## clean W(110), (cyclopentadienyl)tris(dimethylamido)zirconium adsorbed on a full inhibitor layer of aniline (bound by aniline → C6H6N* + ½ H2; 2.0 per nm²), 1.48 nm² surface unit cell
rev-vdW-DF2//r²SCAN+rVV10 results
remark: not checked against measurements; its electronic state is in doubt
molecular adsorption energy (negative if bound): -0.96 eV